formula	functional	remark	migration barrier of the Be interstitial or interstitialcy (along [001]) [eV]	migration barrier of the Be interstitial or interstitialcy (along [1-20]) [eV]
grain boundary diffusion of Be along the Σ5 (210)[001] symmetric tilt grain boundary in fcc Rh	RPBE	the same calculation in r2SCAN missed its lab check	1.59	2.16